DFT results

crystal & symmetry & functional & remark & formation energy from the elements [eV/atom] \\
\hline
RuPdGa2 & P4/mmm & DFT (PBEsol) & - & -0.5 \\
Ge4Te3Se & R3m & r2SCAN meta-GGA & doubtful: it includes the strain energy of another functional's geometry & 0.0 \\
InAl3BAs5 & R3m & r2SCAN meta-GGA & - & -0.3 \\
Ba2AuP & R3m & r2SCAN meta-GGA & - & -1.0 \\